Simulation summary

We ran HSE06 hybrid DFT on an iron dopant on a cobalt site in U<sub>2</sub>Co<sub>2</sub>Al (space group P4/mbm) (1 of 12 replaced) (remark: doubtful: it includes the strain energy of another functional's geometry) and found that its substitution energy is 0.63 eV.

We ran HSE06 hybrid DFT on a gold dopant on a magnesium site in Ca<sub>3</sub>MgO<sub>4</sub> (space group Pmmm) (1 of 4 replaced) (remark: doubtful) and found that its calculated widest gap near the Fermi level is 1.820 eV.

We ran HSE06 hybrid DFT on the (100) surface plane of Cu<sub>8</sub>P (space group I4/mmm) (7.6 Å slab) (remark: doubtful) and found that its work function is 4.45 eV.

We ran r2SCAN meta-GGA on the (100) surface plane of ordered ScSe<sub>0.8</sub>S<sub>0.2</sub> (space group I4/m) (8.5 Å slab) and found that its density of states within about 0.2 eV of the Fermi level is 0.650 states/eV per atom.

When the (110) surface plane of CaSn<sub>2</sub>S<sub>3</sub> (space group I4/mmm) (5.7 Å slab) is calculated with r2SCAN meta-GGA, the electron affinity is 2.44 eV.

When the (111) surface plane of Ca<sub>8</sub>Rh (space group Fm-3m) (19.1 Å slab) is calculated with HSE06 hybrid DFT (remark: doubtful: it includes the strain energy of another functional's geometry), the surface energy is 0.39 J/m2.

We ran r²SCAN+D3(BJ) on a tantalum dopant on a niobium site in Hf<sub>2</sub>Nb<sub>2</sub>VC<sub>5</sub> (space group R-3m) (1 of 8 replaced) (remark: doubtful: the cells may differ in a second way, such as a distortion that only some of them made, so their differences needn't come from the stated change) and found that its substitution energy is -0.27 eV.

When ordered Sc<sub>0.125</sub>In<sub>0.125</sub>Al<sub>0.75</sub>N (space group C2/m) is calculated with PET-MAD-S 1.6+D3(BJ) (machine-learned potential), the bulk modulus is 248 GPa.